Computed values

Calculations on the (101) surface of Rh5Zn in P4/mmm (7.8 Å film) with r2SCAN yield a mean nearest-neighbour (NN) spacing of 2.579 angstrom, a geometric slab thickness excluding atomic radii of 6.809 angstrom and a minimum nearest-neighbour distance of 2.542 angstrom.

With r2SCAN+D3(BJ), we obtain for SnPtO₄ in C2/m, #12 a harmonic average of the effective mass of holes over crystal directions of 2.565 mₑ.

With PBEsol, we obtain for a Bi substitutional on Se (BiSe) (next to 1 Cd, 2 Hg and 1 Zn) in Cd₂HgZn₃Se₆ in Cm, #8 (substituted fraction x = 1/18) a theoretical occupied-unoccupied gap of 0.000 eV.

With optB88-vdW, we obtain for diniobium carbide (Nb₂C) in P-3m1, #164 a mean density of states in a window of roughly ±0.2 eV centred on EF of 0.485 states/eV per atom.

With HSE12s, we obtain for Nb₂MoVS₈ in P-6m2, #187 a largest on-site spin moment of 1.218 μB.

With HSE06, we obtain for neutral interstitial F (Fᵢ) in elpasolite K₂NaCrF₆ (periodic cell with 30 atoms) (remark: doubtful) a theoretical width of the largest electronic gap close to EF of 3.211 eV.

With MEAM (force field), we obtain for Zr₅Ag in P4/mmm, #123 a volume of 22.3 Å3/atom.

Calculations on a Cu substitutional on Zn (CuZn) (next to 4 Ta and 8 Zn) in TaZn₃ in P4/mmm, #123 (substituted fraction x = 1/24) with BEEF-vdW yield a mean density of states in a window of roughly ±0.4 eV centred on EF of 0.257 states/eV per atom.

Calculations on the (11-20) surface of Ca4N2ClI in R-3m (7.4 Å film) with r2SCAN+SOC (remark: doubtful: it includes the strain energy of another functional's geometry) yield a surface energy per unit area of 0.78 J m⁻².

With r2SCAN+rVV10, we obtain for the (100) surface of ZrAl₂Si in I4/mmm, #139 (5.7 Å thick film) (remark: doubtful: it includes the strain energy of another functional's geometry) a surface energy per unit area of 1.94 J m⁻².

Calculations on PdGeS in Pca2₁, #29 with AM05 (remark: doubtful: it includes the strain energy of another functional's geometry) yield a formation energy per atom of -0.46 eV atom⁻¹.

Calculations on the (110) surface of LiScAuAl in F-43m, #216 (4.5 Å thick film) with LDA (remark: doubtful: it includes the strain energy of another functional's geometry) yield a surface energy per unit area of 1.42 J m⁻².